Nb(N(CH3)2)4 adsorbed on Si-terminated NbSi2(10-12) / rev-vdW-DF2 / minimum Nb-Nb bond length between adsorbate and surface 2.88 Å / nearest-neighbour Nb_ads–Si_surf distance 2.90 Å / nearest-neighbour N_ads–Si_surf distance 1.87 Å / d_max(Nb-N) within the adsorbate 2.37 Å / d_max(C-N) within the adsorbate 1.48 Å